According to r2SCAN+rVV10, wurtzite AlN in which Hf replaces 8.33% of the cations and C replaces 8.33% of the anions (unstressed, disorder represented by a single Al44Hf4C4N44 quasirandom cell) has a mean Born effective charge of C, ⊥ c of -2.50 e and a mean Z*_zz of C (z ∥ c) of -3.39 e.